First-principles data

(PH3Cl)(ICl2) (P1)
functional: r²SCAN+D4
formation energy: -0.40 eV per atom

Rh4Sn3Sb6Se3 (R3)
functional: r²SCAN+rVV10
formation energy: -0.42 eV per atom

CuBaSe2 (I4/mmm)
functional: r²SCAN
formation energy: -1.23 eV per atom

MgY4S7 (Cm)
functional: r²SCAN
formation energy: -2.25 eV per atom

Ti2PTe2 (R-3m)
functional: PBE
formation energy: -0.93 eV per atom

LaTeBr (P2_1/c)
functional: PBE
formation energy: -1.76 eV per atom

V4TiC4 (I4/m)
functional: r²SCAN
formation energy: -0.69 eV per atom

YBeO2F (C2221)
functional: r²SCAN
formation energy: -3.51 eV per atom

RhMnSr2O6 (Cmc2_1)
functional: r²SCAN
formation energy: -2.21 eV per atom

Mo3Pa2Si4 (P2_1/c)
functional: r²SCAN
formation energy: -0.54 eV per atom

orthorhombic Bi2SiO5 (Cmc2_1)
functional: PBE
formation energy: -1.82 eV per atom

Sr3CaBi2 (Immm)
functional: r²SCAN
formation energy: -0.96 eV per atom

NiLiAs (P6_3/mmc)
functional: PBE
formation energy: -0.47 eV per atom

AuPdRbCl4 (P4/mmm)
functional: r²SCAN
formation energy: -0.87 eV per atom

Zr2O3 (Pnma), no spin
functional: PBE
formation energy: -3.02 eV per atom

MnKH3 (Pm-3m)
functional: r²SCAN
formation energy: -0.18 eV per atom

Zr3Ni5Te6 (P1)
functional: r²SCAN+rVV10
formation energy: -0.69 eV per atom

Au2Nb (P6/mmm)
functional: PBE
formation energy: -0.15 eV per atom

Tl2WBr6 (I4/m)
functional: r²SCAN+rVV10
formation energy: -0.77 eV per atom

InAuMg (P4_2/mmc)
functional: r²SCAN
formation energy: -0.46 eV per atom

NbSeS (P-6m2)
functional: optB86b-vdW
formation energy: -1.00 eV per atom

NiYbH5 (Immm)
functional: r²SCAN
formation energy: -0.39 eV per atom

GeCF8 (F-43m)
functional: r²SCAN+D4
formation energy: -2.26 eV per atom

ZrCuTlTe3 (Cmcm)
functional: r²SCAN+rVV10
formation energy: -0.68 eV per atom

MnNi2NaO6 (C2)
functional: r²SCAN+U
formation energy: -1.36 eV per atom

AuLa2NBr2 (Ibam)
functional: r²SCAN
formation energy: -1.77 eV per atom

TaLaBa2O6 (P2_1/c)
functional: PBE
formation energy: -3.09 eV per atom

TlBC4N4 (I4_1/a)
functional: r²SCAN+rVV10
formation energy: 0.21 eV per atom

KV4C2O2 (P-3m1)
functional: r²SCAN
formation energy: -1.30 eV per atom

LaPtCuGe2 (P4/nmm)
functional: PBE
formation energy: -0.77 eV per atom

PaCs3O4 (Pmm2)
functional: r²SCAN
formation energy: -2.54 eV per atom

LuRb3Br6 (R-3c)
functional: r²SCAN+rVV10
formation energy: -2.06 eV per atom